{"formula": "Si monovacancy near the interface between HfO2 and Si(001)", "case": "1.6 Å into the Si from interface 2, the lower (001) face of Si against HfO2, at a site bonded to 4 Si", "xc": "TASK", "remark": "one site in one model; a nearby site is lower; a lower state of another sort isn't counted; includes a wider rearrangement of the stack; not converged with the cell's size; a charge may be bound only by the small cell; the same calculation in HSE06 missed its lab check", "defect effective U parameter centered on charge state -1 [eV]": 0.92}